At the hybrid DFT (HSE06) level, Os replacing In in amorphous O-In-Ga-Zn (14.3 at.% In, 14.3 at.% Ga and 14.3 at.% Zn, balance O) (site average) (remark: this method failed its lab check; a learned potential made the glass; often metastable) shows a (+/0) charge transition level above the VBM of 3.13 eV, a (+/0) charge transition level below the CBM of -0.40 eV, a (0/-) charge transition level above the VBM of 3.77 eV, a (0/-) charge transition level below the CBM of -1.05 eV, a (+/-) charge transition level above the VBM of 3.45 eV and a (+/-) charge transition level below the CBM of -0.73 eV.

At the DFT (r2SCAN) level, a F substitutional on O (F_O) in Al25Hf12.5O62.5 glass (mean over sites) (remark: the same calculation in HSE06 failed its lab check; a learned potential made the glass) shows a (+/0) charge transition level above the VBM of 4.20 eV, a (0/-) charge transition level above the VBM of 3.86 eV and a (+/-) charge transition level above the VBM of 4.03 eV.